InAu4Mg3 (P4/mmm)
functional: r2SCAN meta-GGA
volume: 18 Å³/atom

Sn2AgKBr6 (P1)
functional: r2SCAN+rVV10
volume: 32 Å³/atom

ScLa14Ca (P4/mmm)
functional: r2SCAN meta-GGA
volume: 38 Å³/atom

SnI2 (C2/m)
functional: r2SCAN+rVV10
volume: 38 Å³/atom

Al3Ru2Co (P4/mmm)
functional: r2SCAN meta-GGA
volume: 13 Å³/atom

Tl2Hg2ZrI6 (C2/m)
functional: r2SCAN+rVV10
volume: 40 Å³/atom

BaAg5S4 (P-1)
functional: r2SCAN+rVV10
volume: 25 Å³/atom

AuMgCsS2 (Cmme)
functional: r2SCAN+rVV10
volume: 27 Å³/atom